Simulation summary

Q: What does r2SCAN meta-GGA give for Ba1 Hf1 Zn2 (space group P4/mmm, #123) (uniaxial strain ∥ [110]: +2%)?
A: The volume per atom is 23.8 Å^3/atom.

Q: What does SevenNet-l3i5 (machine-learned potential) give for SnWO5 (space group Pmn21)?
A: The highest zone-center phonon frequency of the computed cell is 918.4 1/cm.

Task: estimate the DFT (PBEsol) result for Ga4NAs3 (space group P3m1).
Answer: density of states N(E) averaged over approximately EF ± 0.2 eV 0.084 states/eV per atom

Q: What does DFT-LDA give for Mo2 S1 Se2 Te1 (space group P3m1, #156) (+2.25% shear deformation between [11-20] and [0001])?
A: The strain energy is 0.644 meV/atom and the τ_shear is 0.461 GPa.

Task: estimate the DFT (PBE) result for Ni8Ge5Si3 (space group Pm).
Answer: density of states N(E) averaged over approximately EF ± 0.4 eV 0.313 states/eV per atom

Task: estimate the PW91 result for Ge8 Si7 Sn1 (space group P-4m2, #115) (remark: without LO-TO splitting).
Answer: highest optical phonon frequency at Γ 392 1/cm

Q: What does HSE06@PBE give for Mo3 S8 W1 (space group P-6m2, #187) (ε_biax = -2.4% in the (0001) plane, all other strains zero)?
A: The calculated lowest direct band-gap energy E_dir is 2.397 eV.

Task: estimate the r2SCAN meta-GGA result for Fe2 Ni1 Pt1 (space group Pmmm, #47) (at the lattice parameters of Ru2PtNi).
Answer: density of states N(E) averaged over approximately EF ± 0.2 eV 0.644 states/eV per atom, average Fermi velocity 4.530 10⁵ m/s, spin polarisation near the Fermi level -56.29 % and largest on-site spin moment 3.135 Bohr magnetons